First-principles data

| formula | space group | system | functional | remark | result |
|---|---|---|---|---|---|
| zincblende indium phosphide | F-43m, No. 216 | As incorporated on the In sublattice, uncharged | HSE06 | from a small supercell, whose images affect the defect strongly | direction-independent on-site spring constant k of arsenic 7.8 eV/Å² |
| alpha-quartz SiO2 | P3221 | Fe on Si's site, charge -1, spin 5/2, about C2 symmetry, nucleus: O with 1 Si at 1.58 Å and 1 Fe at 1.84 Å, 1.84 Å from the atom with the most spin, mean of 2 alike | HSE06 | - | principal component of A(¹⁷O) with the smallest absolute value -12.8 MHz; oxygen-17 hyperfine interaction tensor eigenvalue with the middle absolute value -14.7 MHz; oxygen-17 hyperfine interaction tensor eigenvalue farthest from zero -19.4 MHz; core-polarization contribution to the ¹⁷O isotropic hyperfine coupling constant 4.12 MHz |